* Al6Se5S (space group P3m1), +3% biaxial strain in the (0001) plane: r2SCAN+D3(BJ) directional harmonic mean hole mass ⟨1/m_h*⟩⁻¹ 0.499 m_e, ΔE vs. the undeformed cell 16.19 meV atom⁻¹, mean in-plane normal stress in the tension-positive convention 3.433 GPa
* RhAg3Cu4 (space group I4/mmm): r2SCAN elastic stiffness c33 141.0 GPa, elastic stiffness c44 87.09 GPa, isotropic Poisson ratio (VRH) 0.404, v_L (polycrystal) 4.218 km/s, polycrystalline transverse sound velocity 1.697 km/s, Debye temperature from elastic constants 238.0 K
* monoclinic NbTiO4 (space group C2/m): PBEsol V/N 12.6 Å³/atom
* tetragonal NiPt2Co3Pd2 (space group I-4m2), +0.75% isotropic strain within the (100) plane: r2SCAN spin polarization P close to the Fermi level -65.20 %, maximum local spin moment 2.228 μ_B, mean in-plane normal stress in the tension-positive convention -0.192 GPa
* UIr2Ge2 (space group I4/mmm), +3% biaxial strain in the (001) plane: HSE06 (remark: not the ground state) magnetic moment per atom 0.54 Bohr magnetons per atom
* rhombohedral CuRu3Y2 (space group R-3m): r2SCAN a-axis length 5.250 Å, unit cell dimension c 13.06 Å, ρ 8.700 g/cm³, average nearest-neighbour interatomic distance 2.778 Å, shortest Y–X distance (X in the first shell) 3.071 Å, maximum first-shell bond length around yttrium 3.248 Å
* cubic Re3Si (space group Fm-3m), at the lattice parameters of Ti3Si: HSE06 calculated band-gap energy 0.00 eV
* cubic AlPt3 (space group Pm-3m), +2% equibiaxial strain in (111), other strain components zero: v2-sregTM density of states N(E) averaged over approximately E_F ± 0.2 eV 0.717 states/eV per atom, avg. Fermi velocity v_F 3.726 10⁵ m/s
* stannite-type copper cadmium tin sulphide, under uniaxial strain of -0.5% in the [100] direction: MS0 V/N 21.3 Å³/atom
* cubic ZrCu3LiTe4 (space group P-43m): PET-OMat-S (machine-learned potential) min. optical phonon freq. at Γ (imag. as negative) 55.01 cm^-1
* trigonal HgZnSSe (space group P3m1): PBEsol a-axis length 4.061 Å, unit cell dimension c 6.685 Å, ρ 6.556 g/cm³, average nearest-neighbour interatomic distance 2.408 Å, shortest Hg–X distance (X in the first shell) 2.537 Å, maximum first-shell bond length around mercury 2.630 Å
* rhombohedral SnCdPb3Te5 (space group R3m), ordering with R3m symmetry, 21% of pairs unlike: PBEsol E − E(R3m order, 29% unlike pairs) 1.488 meV atom⁻¹
* Pt2S2SeTe (space group P1), Cm order with 46% unlike pairs: rev-vdW-DF2 V/N 20.1 Å³/atom
* hexagonal Ni5Mn (space group P-62m): HSE06 density of states N(E) averaged over approximately E_F ± 0.2 eV 0.366 states/eV per atom, spin polarization P close to the Fermi level -35.22 %, maximum local spin moment 4.036 μ_B
* cubic GaPtZrLi (space group F-43m): HSE06 energy at which optical absorption first reaches 10 per micrometre 2.417 eV, R at 589 nm 42.48 %, RI at 589 nm 4.744, RI at 193 nm 2.551, Im(ñ) at 193 nm 2.547
* tetragonal Ga10Ni2NbTaTi2 (space group I4/mmm): SevenNet-l3i5 (machine-learned potential) (remark: without LO-TO splitting) highest Γ-point phonon frequency 246 cm^-1